Calculated properties

V_O with 2 added H near the m-HfO$_{2}$(001)/a-SiO$_{2}$ interface (0.5 Å into the monoclinic HfO2 from interface 2) was studied in HSE (remark: one site in one model; includes a wider rearrangement of the stack; not checked against measurements), where its binding energy against dissociation into 2 free H atoms (positive = bound), with charge +1 conserved equals 4.88 eV, its binding energy against dissociation into 2 free H atoms (positive = bound), with charge 0 conserved equals 6.50 eV and its binding energy (positive if bound) relative to 2 free H atoms (Fermi level at the CBM of monoclinic HfO2) equals 6.01 eV.
Within HSE06 on r2SCAN geometries, a Ga atom (bonded to 4 O; 3.43 Å from the defect) at an O vacancy holding one H (charge +1; as H on metal; the missing O was bonded to 1 In, 1 Ga and 1 Zn; nearest metals Zn at 1.8 Å, In at 2.0 Å, Ga at 2.8 Å, Zn at 3.0 Å and Zn at 3.3 Å) in low-density a-InGaZnO$_{4}$ (ρ = 5.24 g/cm³) (remark: such values missed their lab check; a learned potential made the glass; the structure isn't a minimum in HSE06) is found to have a ⁷¹Ga C_Q of -17.6 MHz.
Within RPBE//r2SCAN+rVV10, the etch step (*O)SiF3 + CF2(g) → SiF3-CF2-*O (CF2 inserting into the Si-O back bond; once the site has reacted with 1 HF) on α-quartz SiO$_{2}$(0001) surface with 9.7 F atoms/nm² (1.44 nm² cell) (remark: not checked against measurements) is found to have a reactant adsorption energy (negative if bound) of 0.09 eV and a relative energy of the product (separated reactants = 0) of 0.05 eV.
Within transition-state theory on ωB97M(2)//PBE0-D3(BJ) with Lindemann falloff, the gas-phase reaction SiH3I → SiH2 + HI (remark: the same calculation in ωB97M-V missed its lab check on main-group rates; the saddle lies below the separated products) is found to have a log10 of the rate coefficient in s⁻¹ at 300 °C with N$_{2}$ as bath gas at 100 Pa of -13.9.
LaOs$_{4}$B$_{4}$ [P4$_{2}$/n] (r2SCAN structure) was studied in LAK, where its ballistic conductance per unit area across the (001) plane equals 0.425 ×10¹⁵ S/m², its ballistic conductance per unit area across the (100) plane equals 0.341 ×10¹⁵ S/m², its ballistic conductance per unit area across the (110) plane equals 0.341 ×10¹⁵ S/m², its ballistic conductance per unit area across the (101) plane equals 0.405 ×10¹⁵ S/m² and its ballistic conductance per unit area across the (111) plane equals 0.393 ×10¹⁵ S/m².
The reaction Ru(EtCp)(dmpd) → Ru(EtCp)* + dmpd* (Ru(EtCp)(dmpd) = (2,4-dimethylpentadienyl)(ethylcyclopentadienyl)ruthenium) at a full inhibitor layer of 3-hexyne (bound by hexyne → C6H9* + ½ H2; 2.8 per nm²) on bare TiN(100) slab (1.78 nm² cell) was studied in optB88-vdW//r2SCAN+rVV10 (remark: not checked against measurements; from a constrained structure, not a true saddle), where its ΔE$_{TS}$ (vs. separated reactants) equals 4.34 eV, its activation energy E$_{a}$ referenced to the adsorbed state equals 5.38 eV and its inhibitor-induced shift in transition-state energy (inhibited minus uninhibited surface, each at its best site) equals 4.35 eV.
Within vdW-DF2, COS on an otherwise clean Ir(111) surface (coverage 0.98 per nm², reacted: split into CO (on Ir) and S (on Ir), 1 S-C bond opened) (remark: the same calculation in r2SCAN+rVV10 missed its lab check; other products may be lower) is found to have a reactive adsorption energy from the gas (negative if exothermic) of -2.94 eV.
monoclinic HfO$_{2}$, space group P21/c, with Gd on 3.12% and Nb on 3.12% of cation sites (stress-free, one quasi-random Hf30GdNbO64 cell) was studied in HSE (remark: not checked against measurements), where its one third of the trace of the optical dielectric tensor equals 4.30.
Within r2SCAN on HSE06 geometries, a vacancy of B next to interstitial H in h-BN [P63/mmc] (at the measured lattice, charge -1, spin 1/2, about C2v symmetry) is found to have a total net spin on boron atoms of 0.01 electrons, a total net spin on hydrogen atoms of 0.02 electrons and a total net spin on nitrogen atoms of 0.96 electrons.
Within DFT-LDA, a single layer of SnS-type SnSe (at +4% strain along the armchair axis with the other axis held, in a form with no polar shift, on the polar form's lattice) (remark: not checked against measurements) is found to have an E$_{tot}$ w.r.t. the polar form of 15.69 meV per 4-atom cell.
Within transition-state theory on HSE06-D3(BJ)//r2SCAN+rVV10, the reaction H* + H* → H2(g) (recombinative desorption) at the two atoms of one dimer (Si-H and Si-H) on otherwise clean silicon (001) surface with 2×1 periodicity and a single phosphorus atom immediately below the reaction site (2.36 nm² cell) (remark: r2SCAN+rVV10 missed its lab check on barriers; its electronic state is in doubt) is found to have a common logarithm of the reaction rate constant over the barrier (s⁻¹) at T = 400 °C of -5.5, a common logarithm of the reaction rate constant over the barrier (s⁻¹) at T = 600 °C of -1.1, a common logarithm of the reaction rate constant over the barrier (s⁻¹) at T = 800 °C of 1.6 and a common logarithm of the reaction rate constant over the barrier (s⁻¹) at T = 1000 °C of 3.5.
Within RPBE//r2SCAN+rVV10, the reaction PH2* → PH* + H* (decomposition of an adsorbed fragment; the group's H moves to a surface Ge atom that is two bonds from its site, and its P atom bonds to a surface Ge atom that is two bonds from its site) at the two atoms of one dimer (Ge-PH2 and Ge-H) on clean Ge(001)-(2×1) apart from the reaction site (2.56 nm² cell) (remark: not checked against measurements; a bare dimer is flat rather than buckled in some state) is found to have a reaction energy of 0.78 eV and a reaction energy to the product at the most stable site found of 0.18 eV.
an Si2=N• dangling bond near the Si$_{3}$N$_{4}$/Si(001) interface (0.6 Å into the amorphous Si3N4 from interface 2) was studied in r²SCAN (remark: one site in one model; one charge is only metastable; the glass itself may hold the carrier; the same calculation in HSE06 missed its lab check), where its E$_{t}$ − E$_{v}$ (+1/-1), Si equals -0.64 eV.
Within transition-state theory on rev-vdW-DF2//r2SCAN+rVV10, the reaction AsH3 → AsH2* + H* on Si0.5Ge0.5(100)-(2×1), with one Cl on each dimer atom (1.22 nm² cell, gas at 10 Pa) (remark: this method missed its lab check on sticking probabilities; one random arrangement of the alloy; the product can fall back, so it assumes a further step that takes 1 s; with estimated vibrations) is found to have a base-10 logarithm of the per-site net rate in s⁻¹ at 150 °C, assuming no competing reactions of -16.5, a base-10 logarithm of the per-site net rate in s⁻¹ at 250 °C, assuming no competing reactions of -15.7, a base-10 logarithm of the per-site net rate in s⁻¹ at 350 °C, assuming no competing reactions of -15.2 and a base-10 logarithm of the per-site net rate in s⁻¹ at 450 °C, assuming no competing reactions of -14.9.
The carbon recoil atom in C [Fd$\bar{3}$m] (bonded to 4 C, 184-atom cell at 0 K, kicked about 3° off [-1-1-1], 69° from pointing at a bonded neighbour, on a line that passes 0.2 Å from the C atom 4.6 Å ahead, one trajectory after a recoil of 32.6 eV) was studied in r2SCAN molecular dynamics, where its number of C lattice sites left unoccupied equals 1, its number of displaced atoms remaining (interstitial, off-site or antisite) equals 2, its N$_{repl}$ (same-species replacements) equals 0.00 and its final PKA distance d$_{final}$ from its starting site equals 2.3 angstrom.
Within r²SCAN, amorphous indium gallium zinc oxide with In:Ga:Zn = 1:2:1 (remark: a learned potential made the glass) is found to have an average coordination number of oxygen of 3.37.
Within DLPNO-CCSD(T)/CBS//B3LYP-D4 plus ωB97M-V/SMD solvation, the breaking of the Si-N bond in a cluster model of SiBN, Si(OH)$_{3}$-NHBH$_{2}$, on reaction with HF$_{2}$⁻ in the aqueous phase (3 further explicit waters, etchant at 1 mol/L, associative path) (remark: this method missed its lab check; in ωB97M-V/SMD it lies below a neighboring minimum, so is no barrier from that side) is found to have a Gibbs free energy of the second transition state (H transfer) relative to the separated reactants at 25 °C of 63.6 kJ/mol.
Within r2SCAN+rVV10, an isolated AlN(10$\bar{1}$0) slab of 6 cation planes built from the P6_3mc wurtzite phase (2×1 cell, with 2 HF taken up on each face per 31 Å² cell) (remark: not checked against measurements) is found to have an average bond length d of surface F atoms with 1 cation neighbor of 1.66 angstrom, an average Bader charge q(F) at surface sites with 1 nearest-neighbour cation of -0.86 e, a mean bond length of surface nitrogen with 4 cation neighbours of 1.88 angstrom, an average Bader charge of 4-fold coordinated surface N of -2.41 e, an average M–NH bond length for surface NH coordinated to 3 cations of 1.88 angstrom and an average Bader charge per surface NH group with 3 cation neighbors of -1.60 e.
Within HSE, an interstitial As atom in B20 RuSi (with the pure elements as reservoirs) (remark: an unsure finite-size correction; a lower state may be missing; the guest may have taken a host atom's site; not checked against measurements) is found to have a formation energy E$_{f}$ of the defect with charge 0 for a Fermi level at the top of the valence band of 7.09 eV.
the O-decorated (10$\bar{1}$3)[1$\bar{2}$10] symmetric tilt grain boundary in hcp Ru (1.5 solute atoms per nm²) was studied in r²SCAN (remark: this method missed its lab check), where its lowest segregation energy E$_{seg}$,min with respect to the most stable solute site in bulk Ru (negative if bound) equals -1.08 eV.
Within PBE0-D3(BJ)//ωB97X-D3(BJ), CF$_{2}$CFO⁻ formation by electron attachment to gas-phase CF$_{3}$COF with loss of a neutral fluorine atom (parent molecule: trifluoroacetyl fluoride) (remark: not checked against measurements) is found to have a thermodynamic threshold energy at 0 K of 2.82 eV.
a substrate-free Hf$_{0.5}$Zr$_{0.5}$O$_{2}$ film 8 cation layers thick, cut parallel to the (011) plane of the monoclinic P21/c crystal (Hf and Zr in alternate planes, with 2 H2O taken up on each face per 38 Å² cell) was studied in one-shot HSE06 on r2SCAN+rVV10 orbitals and geometries (remark: not checked against measurements; sensitive to the arrangement of H), where its ionisation energy minus that of the adsorbate-free film (taken from the bulk valence band edge, mean of both sides) equals 0.46 eV.
Within r2SCAN + T-matrix and Boltzmann transport, substitutional N on the O site in alpha-Al$_{2}$O$_{3}$ [R$\bar{3}$c] (neutral, 1 unpaired electron, 1e20 defects/cm³) (remark: this method missed its lab check; leaves out scattering by the defect's spin or reorientation) is found to have a mean phonon relaxation rate due to defect scattering at 2 THz of 0.034 ns⁻¹, a mean phonon relaxation rate due to defect scattering at 3 THz of 0.20 ns⁻¹, a mean phonon relaxation rate due to defect scattering at 4 THz of 0.74 ns⁻¹, a mean phonon relaxation rate due to defect scattering at 6 THz of 5.9 ns⁻¹, a mean phonon relaxation rate due to defect scattering at 8 THz of 22 ns⁻¹ and a mean phonon relaxation rate due to defect scattering at 12 THz of 46 ns⁻¹.
Within harmonic transition-state theory on r2SCAN+rVV10//rev-vdW-DF2, the reaction Mo((CH3)3CNH2)((CH3)3CN)(NH2)* → Mo((CH3)3CN)(NH2)* + (CH3)3CNH2* on Mo/N-terminated β-Mo2N(001) (remark: the same calculation in rev-vdW-DF2 missed its lab check on barriers; the program warned about an electronic state; the saddle is mainly another motion than the bond's breaking) is found to have a log10(k$_{rev}$/s⁻¹) at 300 °C, per site at unit coverages of 4.3.